| formula | symmetry | method | calculated E_gap [eV] |
|---|---|---|---|
| SrBi2O4 | I4/mmm | HSE06 | 1.6 |
| LiCdSiO3(OH) | P21 | HSE06 | 4.5 |
| Ba8Bi4Sc3GaO24 | Pm-3m | HSE06 | 2.6 |
| thenardite-type Cd2SiO4 | - | r2SCAN | 2.2 |